Within r²SCAN+rVV10, from the elastic constants, cesium niobium oxide (CsNbO3) [#2] is found to have a polycrystalline longitudinal sound velocity of 3.39 km/s, a polycrystalline transverse sound velocity of 1.80 km/s and an elastic Debye temperature of 214 K.